We ran r2SCAN+rVV10//rev-vdW-DF2 on Cp/Al-terminated NiAl(100) (1.49 nm² surface supercell) (remark: not checked against measurements) and found that its integral formation energy per adsorbate at 4.7 nm⁻², CH$_4$(g)/H$_2$(g) references is 5.56 eV.